First-principles data

Crystal & Space group & Functional & Remark & Result \\
\hline
InGa$_2$Al$_2$As$_5$ & Imm2 & PET-MAD-S 1.6 (machine-learned potential) & without LO-TO splitting & ω$_{max}$(Γ) 382 cm⁻¹ \\
Lu$_2$HfN$_3$ & P$\bar{3}$m1 & PBEsol & - & bulk modulus K 219 GPa \\